Computed values

| compound | space group | method | result | experimental value |
|---|---|---|---|---|
| BiLaO3 | No. 12 | DFT-r2SCAN | density 7.03 g/cm³; cohesive energy 5.45 eV/atom | - |
| Sc2Te3 | Fddd | DFT-r2SCAN | density 5.17 g/cm³; energy above competing phases -52 meV/atom; cohesive energy 4.42 eV/atom | Sc2Te3 (phase not stated): density 5.29 g/cm³, cohesive energy 4.38 eV per atom (heats of formation) |
| Sc4MnMgTe8 | No. 216 | DFT-r2SCAN | density 4.84 g/cm³; energy above competing phases 6 meV/atom; cohesive energy 4.06 eV/atom | - |
| Ni4La | No. 166 | DFT-r2SCAN | density 8.43 g/cm³; energy above competing phases 26 meV/atom; cohesive energy 4.73 eV/atom; states at Fermi level 0.67 per eV per atom | - |
| ordered Mg0.75Zn0.25Te | No. 215 | r2SCAN+rVV10 | density 4.20 g/cm³; energy above competing phases 15 meV/atom; cohesive energy 3.03 eV/atom | - |
| Pb3Zr4CN | No. 186 | DFT-r2SCAN | density 9.08 g/cm³; energy above competing phases 71 meV/atom; cohesive energy 5.64 eV/atom; states at Fermi level 0.43 per eV per atom | - |
| Ni16Fe7B6 | No. 139 | DFT-r2SCAN | density 8.11 g/cm³; energy above competing phases 15 meV/atom; cohesive energy 5.18 eV/atom; states at Fermi level 0.65 per eV per atom | - |
| CrTi2O5 | Cmcm | DFT-r2SCAN | density 4.17 g/cm³; energy above competing phases 37 meV/atom; cohesive energy 6.35 eV/atom | - |
| Bi3La5O12 | No. 19 | r2SCAN+U | density 7.02 g/cm³; energy above competing phases 47 meV/atom | - |
| Ni2SbTe | No. 187 | DFT-r2SCAN | density 8.60 g/cm³; energy above competing phases 42 meV/atom; cohesive energy 3.73 eV/atom; states at Fermi level 0.59 per eV per atom | - |
| Ni5Al4Sn2 | P-3m1 | DFT-r2SCAN | density 6.99 g/cm³; cohesive energy 4.45 eV/atom; states at Fermi level 0.316 per eV per atom | - |
| kotulskite (PdTe) | P63/mmc | DFT-PBEsol | density 9.24 g/cm³; energy above competing phases 2 meV/atom; states at Fermi level 0.52 per eV per atom | density 9.18 g/cm³ (kotulskite, nickeline type) |
| kyawthuite (BiSbO4) | - | DFT-r2SCAN | density 8.30 g/cm³; energy above competing phases -72 meV/atom; cohesive energy 4.18 eV/atom | - |
| ordered BeTe0.25Se0.75 | No. 160 | r2SCAN+rVV10 | density 4.53 g/cm³; energy above competing phases 36 meV/atom; cohesive energy 4.06 eV/atom | - |
| Ba4N2I | No. 10 | r2SCAN+rVV10 | density 4.90 g/cm³; cohesive energy 3.82 eV/atom | - |
| MgAcSi | No. 129 | DFT-r2SCAN | density 5.84 g/cm³; energy above competing phases 11 meV/atom; cohesive energy 3.80 eV/atom; states at Fermi level 0.28 per eV per atom | - |
| GaB26As27 | No. 119 | DFT-r2SCAN | density 5.22 g/cm³; energy above competing phases 43 meV/atom; cohesive energy 4.56 eV/atom | - |
| spinel CdCr2Se4 | Fd-3m | DFT-r2SCAN | density 5.60 g/cm³; energy above competing phases -25 meV/atom; cohesive energy 3.43 eV/atom | density 5.702 g/cm³ (spinel, X-ray density) |
| Cr10FeMnN12 | No. 99 | DFT-r2SCAN | density 6.17 g/cm³; energy above competing phases 36 meV/atom; cohesive energy 4.92 eV/atom; states at Fermi level 0.12 per eV per atom | - |
| 2H-MoSe2 | P63/mmc | DFT-r2SCAN | density 6.47 g/cm³; energy above competing phases -239 meV/atom; cohesive energy 4.31 eV/atom | density 6.9 g/cm³, cohesive energy 4.55 eV per atom (heats of formation) |
| Sr12GeAs3N4 | No. 204 | DFT-r2SCAN | density 4.39 g/cm³; energy above competing phases 22 meV/atom; cohesive energy 3.64 eV/atom; states at Fermi level 0.42 per eV per atom | - |
| ordered Ba0.75Sr0.25F2 | No. 139 | DFT-r2SCAN | density 4.78 g/cm³; energy above competing phases 10 meV/atom; cohesive energy 5.41 eV/atom | - |
| Pt3Pd3Na2GeSi3 | No. 8 | DFT-r2SCAN | density 9.09 g/cm³; energy above competing phases 1 meV/atom; cohesive energy 4.76 eV/atom; states at Fermi level 0.26 per eV per atom | - |
| Fe4CoSiB2 | I4/mcm | DFT-r2SCAN | density 7.10 g/cm³; energy above competing phases 82 meV/atom; cohesive energy 5.28 eV/atom; states at Fermi level 0.73 per eV per atom | - |